When the reaction ScCp2Cl* → ScCp2* + Cl* on Al/Sc-terminated Al3Sc(111) is calculated with rev-vdW-DF2, the breaking Sc-Cl bond distance at the TS is 3.58 Å, the modulus of the imaginary harmonic frequency of the transition structure on a rigid slab is 30 1/cm, the net Bader charge on the adsorbate in the activated complex is -0.45 e and the ΔZPE‡ (forward) is -0.03 eV.